DFT results

Calculations on the band of the torsion of CH3 bonded to N (mixed with the skeletal bend at Hf bonded to three N and two O; rock of CH3 bonded to N; 2 modes per cell) at the reacting site after the step B-O-H* + Hf(NMe2)4 → B-O-Hf(NMe2)3* + HNMe2 (earlier: BCl3 binds at O-H and loses Cl as HCl, then H2O replaces the grafted group's Cl with OH, releasing HCl (twice)) on (101) surface of α-cristobalite SiO2 with 4.9 Q³ silanols/nm² (cell area 1.6 nm²) with rev-vdW-DF2 (remark: such values missed their lab check in r2SCAN+rVV10; the product may have lower forms; less sure, as it couples to atoms that were held) yield an ω_harm (intensity-weighted mean) of 320 cm-1.